First-principles data

Crystal, Symmetry, System, Functional, Remark, Result
Ga6AlAsSb6, Imm2, "neutral Al interstitial, 28-atom cell", MS-PBEl, -, calculated highest occupied to lowest unoccupied eigenvalue gap 0.000 eV
In2Al4P3Sb3, P3m1, "Si substituting for Al (site 2 of 4), 6.25% Si", SCAN+rVV10, -, calculated highest occupied to lowest unoccupied eigenvalue gap 0.000 eV
TlZnCl3, Cc, "neutral Cl vacancy (site 3 of 3), 30-atom cell", r2SCAN, -, calculated highest occupied to lowest unoccupied eigenvalue gap 1.208 eV
CrBO4, I-4, -, M06-2X, -, calculated highest occupied to lowest unoccupied eigenvalue gap 6.026 eV; largest local magnetic moment (spin contribution) 1.179 μB
Y11ScPd2Ni2, Pm, far pair, HSE06, -, calculated highest occupied to lowest unoccupied eigenvalue gap 0.000 eV
orthorhombic CuGeO₃, "Pmma, #51", "hydrogen atom occupying an oxygen lattice site (3-fold site), 1 out of 18", rVV10, not the ground state, calculated highest occupied to lowest unoccupied eigenvalue gap 0.180 eV
monoclinic HfSn₃S₇Se, "Cm, #8", -, LDA, -, calculated highest occupied to lowest unoccupied eigenvalue gap 0.045 eV
hexagonal WMoS₂Se₂, "P-6m2, #187", "chromium atom occupying a tungsten lattice site (next to 6 S), 1 out of 6", LDA+U, -, calculated highest occupied to lowest unoccupied eigenvalue gap 0.000 eV